{"formula": "BiTi2O6", "sg": "P-31m", "xc": "r2SCAN", "enthalpy of formation [eV atom⁻¹]": -2.57}